Calculated properties

Crystal  Space group  Case  Method  Remark  Result
the reaction chd* → cyclo[CH2CHCHCHCHCH]* + H* on Ir(111) precovered with 2.9 CH2CHCH2 per nm²  -  1.03 nm² cell, chd: 1,3-cyclohexadiene  harmonic transition-state theory on RPBE//rev-vdW-DF2  the layer rearranges into a higher form than its reference, and a lower one may exist; may be too fast, as any rise to the separated fragments isn't counted; the reactant is unbound in this method, so this means little  base-10 logarithm of the forward reaction rate constant in s⁻¹ at 200 °C 5.7; base-10 logarithm of the forward reaction rate constant in s⁻¹ at 300 °C 7.0; base-10 logarithm of the forward reaction rate constant in s⁻¹ at 400 °C 7.9
CH3CH2OH* on I-precovered Mo(110), 5.3 I nm⁻²  -  1.12 nm² cell  r2SCAN+rVV10//rev-vdW-DF2  the same calculation in rev-vdW-DF2 missed its lab check on clean surfaces; the layer rearranges into a higher form than its reference, and a lower one may exist  E_ads (negative if bound) -0.97 eV; change in adsorption energy relative to the clean surface (positive = weaker binding) 0.10 eV
(100)-oriented Si0.5Ge0.5 with a 2×1 surface whose dimer atoms each carry one H  -  etch step (*Ge)(*Si)(*SiH)GeF + HF(g) → (*Si)(*SiH)GeF2 + *GeH (HF breaking the Ge-Ge back bond), at the Ge that starts bonded to F at 1.77, Si at 2.40, Si at 2.47 and Ge at 2.44 Å, whose 2.44 Å bond breaks, 1.22 nm² cell  r2SCAN+rVV10  this method missed its lab check on barriers; one random arrangement of the alloy  activation energy from the adsorbed state 1.75 eV; transition state energy ETS referenced to the free reactants 1.20 eV; activation energy of the reverse reaction 1.10 eV
α-Al2O3  -  point defect Au_Al, charge +1, spin 1/2, about C1 symmetry, nucleus: O with 3 Al at 1.86 to 2.00 Å and 1 Au at 1.97 Å, 1.97 Å from the atom with the most spin  r2SCAN on HSE06 geometries  -  ¹⁷O CQ -7.59 MHz; net unpaired spin inside the atomic Voronoi polyhedron 0.024 electrons
amorphous Ga-Zn oxide (Ga:Zn = 5:1)  -  Ga atom (bonded to 5 O; 3.93 Å from the defect) at an O vacancy (charge +2; the missing O was bonded to 3 Ga; nearest metals Ga at 1.8 Å, Ga at 2.4 Å, Ga at 2.6 Å, Ga at 2.9 Å and Ga at 3.3 Å)  DFT (r2SCAN)  such values missed their lab check; a learned potential made the glass; includes a lasting rearrangement of the glass  ⁷¹Ga quadrupole coupling C_Q (eQV_zz/h) -27.8 MHz; η (EFG) 0.60
(100)-oriented freestanding β-Ga2O3 (C2/m) film 6 cation layers thick  -  indexed on a 12.2 × 3.0 × 5.8 Å cell, 2×1 cell, bare, doped with 1 Al for Ga per 35 Å² cell, dopants in the second cation layer  r2SCAN+rVV10  not checked against measurements; the k-mesh can miss a band edge  ionization energy of the surface near the dopants 7.35 eV; IP (far surface) 7.35 eV; electron affinity Eea of the film face nearer the dopant atoms 4.39 eV; electron affinity χ on the far side of the film 4.39 eV; calculated electronic band gap (counting any surface states) 2.96 eV
AlN  -  nearest-neighbor Ca_Al–V_N pair, net spin 1 μB at charge +1 and 0 μB at charge 0  hybrid DFT (HSE06)  such energies were too low in their lab check  vertical transition energy for radiative electron capture, initial charge state +1 2.54 eV; E_abs for electron photoemission to the conduction band from q = 0 (vertical) 5.03 eV; vertical emission energy for radiative capture of a hole by the defect in charge state 0 0.57 eV; vertical photoionization energy for hole emission from charge state +1 3.05 eV
InP (F-43m) with Ca on 1.56% of the In sites (3.1×10²⁰ cm⁻³)  -  periodic array of neutral dopants, at the undoped r2SCAN+rVV10 lattice, no spin-orbit coupling  TASK on r2SCAN geometries  not checked against measurements  valence band maximum relative to the Fermi level in the undoped crystal with the same hole density and a uniform neutralising background 0.116 eV
beta-Si3N4  -  nearest-neighbor Mg_Si–H_i pair, net spin 1 μB at charge -2 and 0 μB at charge -3  hybrid DFT (HSE06)  one charge is never the lowest (negative U); it has rearranged away from the named sites; the pair isn't bound at some charges; one vibration describes it poorly; such values missed their lab check  electron–phonon coupling strength (Huang–Rhys factor) in charge state -2, from the geometry of charge state -3 37; effective phonon energy ħΩ in charge state -2, along the -2/-3 configuration coordinate 50 meV; electron–phonon coupling strength (Huang–Rhys factor) in charge state -3, from the geometry of charge state -2 19; effective phonon energy ħΩ in charge state -3, along the -2/-3 configuration coordinate 99 meV; spectral width of the emission at T = 0 K (h⁺ capture, initial q = -3) 0.59 eV
dissociation of adsorbed SiCl3CH3 into adsorbed SiCl2CH3 and Cl on Si/Ti-terminated C54 TiSi2(131) (a < b < c setting)  -  -  harmonic transition-state theory on rev-vdW-DF2  this method missed its lab check on barriers  base-10 logarithm of the forward reaction rate constant in s⁻¹ at 200 °C 9.9; base-10 logarithm of the forward reaction rate constant in s⁻¹ at 300 °C 10.3; base-10 logarithm of the forward reaction rate constant in s⁻¹ at 400 °C 10.6; log10 of the reverse rate constant in s⁻¹ at 300 °C, per site at unit coverages -8.7; log10 of the reaction probability per incident gas molecule at 300 °C 0.0
Mg-doped InAlP2 (P-4m2, 1.4×10²¹ cm⁻³, 12.5% of In sites substituted)  -  ordered alloy, periodic array of neutral dopants, at the undoped r2SCAN lattice, no spin-orbit coupling  TASK on r2SCAN geometries  not checked against measurements  valence band maximum relative to the Fermi level in the undoped crystal with the same hole density and a uniform neutralising background 0.303 eV
rutile TiO2  P42/mnm  Re on Ti's site  r2SCAN with HSE06 band edges  spin-orbit coupling matters here, and is left out; less sure for a partly filled d or f shell; a charge may not be stable; the host's gap is unsure  (2+/1+) thermodynamic transition level above the valence band edge 2.19 eV; (2+/1+) thermodynamic transition level below the conduction band edge 1.18 eV; (1+/0) thermodynamic transition level above the valence band edge 2.24 eV; (1+/0) thermodynamic transition level below the conduction band edge 1.14 eV
amorphous In-Ga-Zn oxide (In:Ga:Zn = 1:2:1)  -  O atom (neighbours Ga at 1.84 Å (which has 4 O), Ga at 1.88 Å (5 O), Zn at 2.03 Å (4 O)), defect-free, quenched sample 5, 1 eV broadening, energy scale calibrated to ZnO's measured peak  r2SCAN with half a core hole  not checked against measurements; a learned potential made the glass  O K-edge absorption cross section at the 1st of 2 peaks 1.35 Mb; peak absorption cross section at the oxygen K edge (2nd peak out of 2) 0.40 Mb
solid CuCl2  C2/m  etch reaction CuCl2(s) + Htfac(g) → CuCl(tfac)(g) + HCl(g) (tfac = trifluoroacetylacetonate)  rev-vdW-DF2//r2SCAN+rVV10  only r2SCAN+rVV10 has a lab check's verdict  overall ΔE per removed atom 1.39 eV
an adatom of Ti on free-standing monolayer MoS2 (2H) under 2% biaxial tension  -  -  hybrid DFT (HSE06)  not checked against measurements  binding energy of the free neutral atom to the sheet (positive if bound) 2.49 eV
F at a subsurface interstitial site of the Co/Si-terminated CoSi2(110) surface  -  the most weakly bound atom of an adsorbed layer of 9.9 F atoms/nm² (8 per cell), with the others left on the surface, most stable site 2.15 to 4.3 Å deep  BEEF-vdW on rescaled rev-vdW-DF2 geometries  the same calculation in rev-vdW-DF2 missed its lab check on pure metals; the layer reconstructs the surface, and other reconstructions may be lower; a host atom moved far off its site; reference state: metastable, as a structure with a displaced host atom lies lower  energy relative to adsorbed F 3.17 eV
the aqueous oxidation of the Si-Si bond of Si(SiH3)F2-SiH3 (a cluster model of silicon) by H2O2  -  4 further explicit waters, etchant at 1 mol/L, multistep oxidation  ωB97M-V/C-PCM//B3LYP-D4  this method missed its lab check  Gibbs energy change ΔG for forming the prereaction complex from the separated reactants at 25 °C 27.7 kJ/mol; Gibbs energy of activation for TS1 measured from the separated reactants (Si-O formation and H transfer, 25 °C) 43.2 kJ/mol; free energy of the adduct intermediate relative to the isolated reactants at 25 °C 41.1 kJ/mol; free energy of the second transition state (Si–O bond forming, Si–Si and O–O bonds breaking, hydrogen transfer) with respect to the isolated reactants at 25 °C 66.4 kJ/mol; ΔG of the product complex vs. separated reactants (25 °C) -523.0 kJ/mol
gas-phase reaction Ru(Me-amd)2(CO)2 → Ru(Me-amd)2(CO) + CO  -  Me-amd: N,N'-dimethylacetamidinate  a collision-limit estimate on CCSD(T)//PBE0-D3(BJ) with Lindemann falloff  not checked against measurements  log10 of the upper-bound rate coefficient in s⁻¹ (300 °C, 100 Pa N2 buffer gas) 2.7
amorphous InGaZnO4 quenched at 270 K/ps  -  O atom (neighbours Ga at 1.87 Å (which has 4 O), Zn at 2.01 Å (4 O), Zn at 2.08 Å (4 O), In at 2.30 Å (6 O)), defect-free, quenched sample 5, 1 eV broadening, energy scale calibrated to ZnO's measured peak  r2SCAN with a full core hole  not checked against measurements; a learned potential made the glass  cross-section at the top of the only O K-edge NEXAFS peak 1.62 Mb
amorphous 2:3:1 indium-gallium-zinc oxide  -  Ga atom (bonded to 4 O; 2.55 Å from the defect) at interstitial H (charge +1; as a hydroxyl; nearest metals Ga at 2.4 Å, In at 2.5 Å, Ga at 2.5 Å, Ga at 2.8 Å and Ga at 3.0 Å)  LAK on r2SCAN geometries  such values missed their lab check; a learned potential made the glass; includes a lasting rearrangement of the glass  ⁷¹Ga quadrupole coupling C_Q (eQV_zz/h) 15.2 MHz
added Ir atom in a-WO3  -  Fermi level at mid-gap  r2SCAN+rVV10 on r2SCAN geometries  not checked against measurements; a learned potential made the glass  q of the most stable charge state 3 e
homogeneous gas-phase protolytic reaction between GeH4 and CH3CH(CH3)OH producing GeH3OCH(CH3)2 and H2  -  -  PBE0-D3(BJ)//ωB97X-D3(BJ)  the same calculation in ωB97M-V missed its lab check on activation energies  ΔH‡(298 K) relative to separated reactants on the singlet surface 165.9 kJ/mol
near-interface H interstitial in GeO2/Ge(110)  -  2.4 Å into the Ge from interface 2, bonded to 2 Ge at charge +1, bonded to 1 Ge at charge -1  hybrid DFT (HSE06)  one site in one model  integrated spin density in charge state -1 0.00 μ_B; shortest bond distance from the H atom, to a neighbouring Ge, charge state -1 1.646 Å; intrinsic atomic orbital (IAO) partial charge of H in charge state -1 -0.17 e
amorphous ternary oxide containing indium and gallium in a mole ratio of 3 to 1  -  Ga atom (bonded to 5 O; 2.55 Å from the defect) at interstitial H (charge -1; as a hydroxyl; nearest metals In at 2.4 Å, Ga at 2.6 Å, In at 2.6 Å, In at 2.7 Å and In at 2.8 Å)  HSE06 on r2SCAN geometries  such values missed their lab check; a learned potential made the glass; it may ionize in a larger cell; metals trap two of the electrons, and in HSE06 such forms are almost never as stable as charge +1  ⁷¹Ga quadrupole coupling C_Q (eQV_zz/h) 13.2 MHz